First-principles data

We ran LAK on r2SCAN geometries on a Ga atom (bonded to 5 O; to 4 O without the defect; 3.26 Å from the defect) at an O vacancy holding one H (charge +1; as H on metal; the missing O was bonded to 2 In, 1 Ga and 1 Zn; nearest metals In at 2.0 Å, Zn at 2.2 Å, In at 2.8 Å, Ga at 3.3 Å and Ga at 3.5 Å) in amorphous InGaZnO4 (cooled at 270 K/ps) (remark: such values missed their lab check; a learned potential made the glass; includes a lasting rearrangement of the glass) and found that its ⁷¹Ga quadrupole coupling constant (C_Q) is -5.4 MHz.

We ran r2SCAN with semicore states on a Ga atom (bonded to 4 O at 1.85 to 1.91 Å) in a-In-Ga-O (cation ratio In:Ga = 1:2) (no defects, quench #1) (remark: such values missed their lab check; a learned potential made the glass) and found that its ⁷¹Ga quadrupole coupling constant (C_Q) is 15.8 MHz.

We ran LAK on r2SCAN geometries on a Ga atom (bonded to 4 O; 3.45 Å from the defect) at an O vacancy holding one H (charge -1; as H on metal; the missing O was bonded to 1 In, 1 Ga and 2 Zn; nearest metals Zn at 2.1 Å, In at 2.3 Å, Zn at 2.3 Å, Ga at 2.5 Å and Ga at 3.4 Å) in a-InGaZnO (In:Ga:Zn = 1:1:2) (remark: such values missed their lab check; a learned potential made the glass; metals trap two of the electrons, and in HSE06 such forms are almost never as stable as charge +1; includes a lasting rearrangement of the glass) and found that its ⁷¹Ga quadrupole coupling constant (C_Q) is 28.2 MHz.

We ran r²SCAN on a Ga atom (bonded to 6 O; 3.98 Å from the defect) at interstitial H (charge -1; as H on metal; nearest metals Ga at 1.6 Å, Ga at 1.7 Å, Ga at 2.5 Å, Ga at 2.6 Å and Ga at 3.2 Å) in amorphous Ga2O3 (remark: such values missed their lab check; a learned potential made the glass; usually not the lowest form at this charge; the sign means little, as η is near 1) and found that its ⁷¹Ga quadrupole coupling constant (C_Q) is -9.8 MHz and its quadrupolar asymmetry is 0.97.